Simulation summary

r2SCAN meta-GGA predicts that Ti₅Rh₃ (space group Im3̄m) has a density of states within about 0.4 eV of the Fermi level of 1.040 states/eV per atom.
r2SCAN meta-GGA predicts that an As atom occupying a Ge lattice site in Fe₁₂CoGe₃ (space group Pm3̄m) (1 in every 6 substituted) (remark: doubtful: the cells may differ in a second way, such as a distortion that only some of them made, so their differences needn't come from the stated change) has a density of states within about 0.4 eV of the Fermi level of 0.666 states/eV per atom, a spin polarisation near the Fermi level of -47.94 %, a net spin moment of the cell of 66.06 μB and a largest spin moment on one atom of 2.918 μB.
r2SCAN meta-GGA predicts that ordered Mn₃Si₀.₇₅Ge₀.₂₅ (space group Pm3̄m) (remark: doubtful: the cells may be in different spin or electronic states, so their differences needn't come from the stated change) has a density of states within about 0.4 eV of the Fermi level of 0.529 states/eV per atom, a spin polarisation near the Fermi level of 98.57 %, a largest spin moment on one atom of 3.079 μB and an energy of mixing from Mn3Ge and Mn3Si in the Fm-3m structure of -65.03 meV/atom.
mBEEF predicts that Fe₂O₃ (space group R3̄c) has a density of states within about 0.4 eV of the Fermi level of 0.896 states/eV per atom, a spin polarisation near the Fermi level of -29.37 % and a largest spin moment on one atom of 3.056 μB. In experiments on it, the ordered moment is 4.9 μB (α, for Fe, 4.2 K).
OFR2 predicts that Hf₂ZrTaS₈ (space group P2/m) has a density of states within about 0.4 eV of the Fermi level of 0.287 states/eV per atom.
vdW-DF3-opt1 predicts that a Sn atom occupying a W lattice site in WRh₃ (space group P6₃/mmc) (1 in every 6 substituted) has a density of states within about 0.4 eV of the Fermi level of 0.720 states/eV per atom.
HSE06 hybrid DFT gives the neutral O interstitial in HfTaNbC₃ (space group P3m1) (calculated in a cell of 48 atoms) a density of states within about 0.4 eV of the Fermi level of 0.291 states/eV per atom.
r2SCAN meta-GGA predicts that a Si atom occupying a Ga lattice site (next to 2 Ga, 6 Zn and 4 Zr) in Zr₂Zn₃Ga₃ (space group Pmmm) (1 in every 12 substituted) has a density of states within about 0.4 eV of the Fermi level of 0.247 states/eV per atom.
r2SCAN meta-GGA gives VO (space group P4/nmm) a density of states within about 0.4 eV of the Fermi level of 0.675 states/eV per atom.
DFT-LDA gives a neutral N vacancy (2-fold site) in In₄Al₂N₃P₃ (space group Cm) (calculated in a cell of 36 atoms) a density of states within about 0.4 eV of the Fermi level of 0.162 states/eV per atom.
DFT-LDA gives Nb₂CoPtGe₂ (space group Pmc2₁) a density of states within about 0.4 eV of the Fermi level of 0.618 states/eV per atom.
DFT (PBEsol) gives TiCu₃Zn₄ (space group P4/mmm) a density of states within about 0.4 eV of the Fermi level of 0.487 states/eV per atom.
DFT (PBEsol) predicts that a Si atom occupying an Al lattice site (next to 6 Al and 8 Ru) in Ru₃AuAl₄ (space group Pmmm) (1 in every 16 substituted) has a density of states within about 0.4 eV of the Fermi level of 0.225 states/eV per atom.
r2SCAN meta-GGA gives a Pd atom occupying a Ru lattice site (next to 8 Ru and 4 Ti) in TiTaRu₆ (space group P4/mmm) (1 in every 24 substituted) a density of states within about 0.4 eV of the Fermi level of 1.078 states/eV per atom.
optB88-vdW predicts that Pt substituting for Cu in PdCuAl2 (space group P4/mmm) (1 in 8) has a density of states within about 0.4 eV of the Fermi level of 0.219 states/eV per atom.
DFT-LDA gives Au₃Cu (space group C2/m) a density of states within about 0.4 eV of the Fermi level of 0.257 states/eV per atom.
WC predicts that paolovite (Pd₂Sn) has a density of states within about 0.4 eV of the Fermi level of 0.347 states/eV per atom.
DFT-LDA gives a substitutional Lu atom in alpha-Sn (12.5% Lu doping) a density of states within about 0.4 eV of the Fermi level of 0.661 states/eV per atom.
r²SCAN+D3(BJ)+SOC predicts that güggenite (MgCu₂O₃) has a density of states within about 0.4 eV of the Fermi level of 0.346 states/eV per atom.
r²SCAN+D3(BJ) gives a neutral S vacancy (site 3 of 4) in Ta₂NbWS₈ (space group P6̄m2) (calculated in a cell of 36 atoms) a density of states within about 0.4 eV of the Fermi level of 0.436 states/eV per atom.
DFT (PBEsol) gives a Cl atom occupying a C lattice site (site 3 of 3) in CrZrTaC₃ (space group Imm2) (1 in every 15 substituted) a density of states within about 0.4 eV of the Fermi level of 0.419 states/eV per atom, a spin polarisation near the Fermi level of 22.95 %, a net spin moment of the cell of 7.496 μB and a largest spin moment on one atom of 1.832 μB.
DFT (PBEsol) predicts that a Pb atom occupying a Pt lattice site in Pt₂Sn₃ (space group P6₃/mmc) (6.25% Pb doping) has a density of states within about 0.4 eV of the Fermi level of 0.343 states/eV per atom.
r2SCAN meta-GGA gives HfW₂MoSi₈ (space group Fmmm) a density of states within about 0.4 eV of the Fermi level of 0.269 states/eV per atom.
HSE06 hybrid DFT predicts that V₆IrNi (space group Pm3̄) has a density of states within about 0.4 eV of the Fermi level of 0.678 states/eV per atom.